{"compound": "amorphous gallium-zinc oxide (1:2 Ga:Zn)", "system": "O atom (bonded to 1 Ga and 2 Zn; 3.05 Å from the defect) at interstitial H (charge +1; as a hydroxyl; nearest metals Zn at 2.4 Å, Ga at 2.4 Å, Zn at 2.5 Å, Zn at 2.7 Å and Ga at 2.9 Å)", "method": "LAK on r²SCAN geometries", "remark": "such values missed their lab check; a learned potential made the glass", "quadrupole coupling C_Q of ¹⁷O [MHz]": 4.42}